Computed values

Zn2SnSiN4 [I-4], hole transport | HSE06 + spin-orbit coupling | 300 K Seebeck coefficient when doped to 1e+18 carriers per cubic centimeter 680 μV K⁻¹ | 300 K Seebeck coefficient when doped to 1e+19 carriers per cubic centimeter 483 μV K⁻¹ | 300 K Seebeck coefficient when doped to 1e+20 carriers per cubic centimeter 295 μV K⁻¹ | 300 K Seebeck coefficient when doped to 1e+21 carriers per cubic centimeter 153 μV K⁻¹
Li5NBr2 [Immm], hole transport | r2SCAN + spin-orbit coupling (remark: The holes are so heavy that they may hop rather than move in bands, which the calculation assumes) | 300 K Seebeck coefficient when doped to 1e+18 carriers per cubic centimeter 803 μV K⁻¹ | 300 K Seebeck coefficient when doped to 1e+19 carriers per cubic centimeter 604 μV K⁻¹ | 300 K Seebeck coefficient when doped to 1e+20 carriers per cubic centimeter 406 μV K⁻¹ | 300 K Seebeck coefficient when doped to 1e+21 carriers per cubic centimeter 207 μV K⁻¹